When a surface Ru atom (bonded to H and 9 Ru, and to Ru of the adsorbate; level with the adsorbate-free surface's top heavy atom) beside reacted Ru(EtCp)2 (rearranged) on clean Ru(0001) (at a coverage of 0.99/nm²) is calculated with PBEsol ΔSCF on r2SCAN+rVV10 geometries (remark: its lab check passed, but had no case like this; other products may be lower), the Ru 3d5/2 core-level binding energy (CLBE, Fermi-level reference, aligned to one measured peak) is 279.73 eV and the EB(Ru 3d5/2) − EB(substrate Ru 3d5/2) is -0.26 eV.
We ran RPBE on rescaled rev-vdW-DF2 geometries on subsurface Cl migration toward the (111) surface of Cu (2.0 Cl per nm², outward diffusion, most stable site at 2.15–4.3 Å depth to most stable site on the surface) (remark: not checked against measurements; a whole plane shifted sideways, so it may depend on the slab's size; metastable, as a structure with a displaced host atom lies lower; the saddle leads to a state with a displaced host atom; not the effective barrier, as the route passes a lower minimum that would trap the atom) and found that its energy of the saddle point relative to the starting site, without zero-point energy is 0.02 eV.
When SiH3N(CH3)2 on Co/Si-terminated CoSi(100) with 3.4 preadsorbed N(CH3)2 per nm² (lateral cell area: 1.17 nm²) is calculated with optB88-vdW//rev-vdW-DF2 (remark: the same calculation in rev-vdW-DF2 missed its lab check on clean surfaces; the layer rearranges into a higher form than its reference, and a lower one may exist; it may split as it lands), the adsorption energy E_ads (negative = bound) is -1.14 eV.
When a Ga atom (bonded to 4 O; 2.89 Å from the defect) at interstitial H (charge +1; as a hydroxyl; nearest metals Ga at 2.2 Å, Zn at 2.3 Å, Zn at 2.3 Å, Zn at 2.7 Å and Zn at 2.8 Å) in amorphous In-Ga-Zn-O (In:Ga:Zn = 1:3:6) is calculated with DFT (r2SCAN) (remark: such values missed their lab check; a learned potential made the glass; includes a lasting rearrangement of the glass), the C_Q(⁷¹Ga) is -25.1 MHz and the ηQ is 0.85.
We ran DFT (r2SCAN) on a N-for-O substitution next to a Cu-for-Zn substitution in zincite (ZnO) (lowest formation energy configuration for each q) (remark: not checked against measurements) and found that its relaxation volume in charge state +2 with the Fermi level at the valence band maximum is 17.8 Å^3, its defect relaxation volume in charge state +2 at EF = E_CBM is 21.1 Å^3, its strain derivative of the defect formation energy, dE_f/dε, for biaxial tension in the (001) plane, q = +2, EF at the VBM is -289 meV/%, its minimum ∂E_form/∂ε over orientations, uniaxial tension along [100] with lateral relaxation, charge state +2, Fermi level at Ev is -86 meV/% and its max ∂E_form/∂ε for [100] uniaxial stress, tension positive, maximum taken over orientations, charge state q = +2, εF = VBM is -57 meV/%.
We ran r2SCAN+rVV10 on the band of the umbrella of CH3 bonded to C (3 modes per cell) at the reacting site before the step O-SiH2(NHtBu)* + H2O → O-SiH2(OH)* + tBuNH2 (earlier: SiH2(NHtBu)2 binds at O-H and loses NHtBu as tBuNH2) on amorphous InGaZnO4 with a surface OH density of 6.9 nm⁻² (A_cell = 1.2 nm²) (remark: such values missed their lab check in r2SCAN+rVV10; one small patch, and a learned potential made the glass) and found that its harmonic wavenumber of the lowest mode in the band is 1377 cm-1, its harmonic wavenumber of the highest mode in the band is 1406 cm-1, its ω_harm for an E-field along the surface normal is 1385 cm-1 and its harmonic wavenumber for an electric field parallel to the surface is 1391 cm-1.
We ran PBEsol ΔSCF on r2SCAN+rVV10 geometries on a surface Hf atom (bonded to 6 O, and to O of the adsorbate; 1.6 Å below the adsorbate-free surface's top heavy atom) beside the adsorbed product of the step O-AlMeCl* + H2O → O-AlCl(OH)* + CH4 (earlier: AlMe2Cl monomer binds at O-H and loses Me as CH4) on surface-hydroxylated m-HfO2(-111) (2.3 OH_t and 2.3 OH_br per nm²) (at a coverage of 0.76/nm²) (remark: its lab check passed, but had no case like this; its calibration, in a metal, may not carry over; the product may have lower forms; less sure for a transition metal in a compound) and found that its Hf 4f7/2 binding energy (referenced to the vacuum level of the adsorbate-free surface, calibrated to one measured line) is 21.18 eV.
When vacant O site near the junction of GeO2 with the (110) surface of Ge (0.6 Å deep in the a-GeO2 layer measured from interface 1, bonded to 2 Ge) is calculated with hybrid DFT (HSE06) (remark: one site in one model), the net spin moment, q = 0 is 0.00 μB and the shortest Ge-Ge distance across the vacancy in charge state 0 is 2.49 Å.
When SiH3 adsorbed on Si-terminated Mo3Si(110) precovered with 7.4 Br per nm² (1.35 nm² cell) is calculated with RPBE//rev-vdW-DF2 (remark: the same calculation in rev-vdW-DF2 missed its lab check on clean surfaces; the layer rearranges into a higher form than its reference, and a lower one may exist; an adsorbed state may be short-lived), the energy of formation from SiH4(g) and H2(g) is 1.19 eV and the coverage-induced change in adsorption energy from the clean surface (positive if weaker) is 1.86 eV.
When the reaction Ga* + 3 F* + NH3(g) → Ga vacancy + GaF3(NH3)(g) at a top Ga atom (originally bonded to 5 F) on amorphous GaF3 model (A = 1.39 nm² per surface cell) is calculated with rev-vdW-DF2//r2SCAN+rVV10 (remark: not checked against measurements; one site of one small amorphous model), the overall reaction energy, normalised to the number of atoms removed is 0.91 eV.
We ran hybrid DFT (HSE06) on an Ir-for-Zr substitution in m-ZrO2 (spin-polarized, total moment 1 μB at charge state 0 and 0 μB at charge state -1) (remark: such values missed their lab check) and found that its emission FWHM at 0 K for electron capture in charge state 0 is 0.52 eV.
We ran HSE06 on r2SCAN geometries on an O atom (bonded to 1 In, 1 Ga and 1 Zn at 1.82 to 2.17 Å) (the higher in coupling of 2 such) in amorphous In-Ga-Zn-O (In:Ga:Zn = 5:1:3) (undefected host, quenched structure no. 6) (remark: such values missed their lab check; a learned potential made the glass) and found that its ¹⁷O C_Q is 5.98 MHz.